Computed values

Task: estimate the r²SCAN on HSE06 geometries result for zinc substituting for tin (Zn(Sn)) in cassiterite (SnO2) (net charge +1, electron spin 3/2, roughly Cs local symmetry) (remark: a lower, rearranged state exists).
Answer: total spin population on the O atoms 3.04 electrons, total spin population on the Sn atoms -0.06 electrons and total spin population on the Zn atoms 0.01 electrons